formula & case & theory & remark & average length of the stretching bonds [Å] & interatomic force constant along the bond axis, from the Cartesian Hessian [eV/Å²] \\
\hline
amorphous SiO2 with 4.1 Si-CH3 per nm² & band of the Si-C stretch of CH3 bonded to Si (mixed with the motion of the slab's own bonds; 4 modes per cell), cell area 1.5 nm² & r2SCAN+rVV10 & one small patch, and a learned potential made the glass & 1.841 & 16.5 \\